Computed values

* Sr₂PdGa₃Ge₄ [#115]: r2SCAN σ_abs/V for a small spherical nanoparticle in water at λ = 400–700 nm 15 μm²/μm³, σ_abs/V for a small spherical nanoparticle in water at λ = 700–1350 nm 4.7 μm²/μm³
* Pd₂ZnAl [#225]: r2SCAN spectral reflectance R(λ) at 450 nm 34 %, spectral reflectance R(λ) at 550 nm 62 %, spectral reflectance R(λ) at 633 nm 82 %, spectral reflectance R(λ) at 650 nm 85 %
* BiF3 [P-3c1]: r2SCAN shifted to the HSE06 gap real part of the refractive index at 589 nm with the electric field perpendicular to c 1.90, refractive index nc at 589 nm 1.91; vs experiment: BiF3 (cubic, Fm-3m): refractive index = 1.74 (at 589 nm); BiF3 (phase not stated): refractive index = 1.74 (at 589 nm)
* Sr₃Ca₃TiS₈ [#166]: r2SCAN+rVV10 mn* parallel to the (001) plane 3.4 m_e, electron effective mass along [001] 2.9 m_e
* C14 ScOs₂: r2SCAN spectral width of the hyperbolic regime 0.00 eV, average interband ε₂ between 800 and 2500 nm 53
* Fe2PtGe [P4/mmm]: r2SCAN Fe local moment 2.98 μB, Pt local moment 0.12 μB, Ge local moment -0.08 μB
* C₄H₈Cl₂CuN₂O₄ [#15]: r2SCAN+rVV10 shear modulus G 11.6 GPa, tensile modulus 29.9 GPa, Poisson's ratio ν 0.29, density ρ 2.16 g cm⁻³, bulk modulus under hydrostatic loading 23.3 GPa, universal anisotropy factor AU 0.71
* BaNpVO6 [P312]: r2SCAN+U volume 16 Å³/atom